DFT results

Q: What does r²SCAN give for YAg2Sn2 [P4/nmm]?
A: The interband ε2 (0.5 eV) is 21, the interband ε2 (0.75 eV) is 24, the interband ε2 (1 eV) is 32, the interband ε2 (1.25 eV) is 33, the interband ε2 (1.5 eV) is 31 and the interband ε2 (2 eV) is 25.

Q: What does r²SCAN give for PtTmAs [P63/mmc, No. 194]?
A: The interband ε2 (0.5 eV) is 10, the interband ε2 (0.75 eV) is 36, the interband ε2 (1 eV) is 26, the interband ε2 (1.25 eV) is 17, the interband ε2 (1.5 eV) is 19 and the interband ε2 (2 eV) is 14.